Computed values

1. a free-standing (100) film of 6 cation layers cut from antipolar orthorhombic (Pbca) HfO2, indexed on a 10.0 × 5.2 × 5.0 Å cell, at +3% biaxial strain, bare: LDA on r2SCAN+rVV10 geometries (remark: not checked against measurements; it may have no barrier to the lower form; only metastable) surface energy γ (mean of both faces, relative to the equally strained crystal) 1.95 J m-2, excess energy over the strain-free bulk monoclinic polymorph (P21/c) 710.6 meV per cation, magnitude of the vacuum-level offset between the two faces 0.00 eV
2. free-standing (001) slab of polar orthorhombic (Pca21) ZrO$_{2}$ with 6 cation layers, polar c axis, F⁻ adsorption on the positive face and H⁺ adsorption on the negative face, 1 of each per 27 Å² surface cell: HSE06 on r2SCAN+rVV10 geometries (remark: not checked against measurements) surface energy γ (mean of both faces, relative to the crystal and free HF at 0 K) 1.07 J m-2, energy measured from the monoclinic (P21/c) bulk and a reservoir of free HF at 0 K 360.8 meV per cation, total energy of the corresponding bulk phase relative to the bulk m-phase (P21/c) 62.7 meV per cation
3. vacuum-separated Hf$_{0.5}$Zr$_{0.5}$O$_{2}$ (100) slab containing 6 cation planes and constructed from the antipolar orthorhombic structure (space group Pbca), Miller indices referred to a 10.0 × 5.2 × 5.1 Å cell, alternating Hf and Zr planes, 1×2 supercell, clean surfaces: PBEsol on r2SCAN+rVV10 geometries (remark: not checked against measurements) surface energy γ (mean of both faces) 1.83 J m-2, ΔE vs. bulk monoclinic (P21/c) 545.6 meV per cation, total energy of the corresponding bulk phase relative to the bulk m-phase (P21/c) 40.9 meV per cation, magnitude of the vacuum-level offset between the two faces 0.00 eV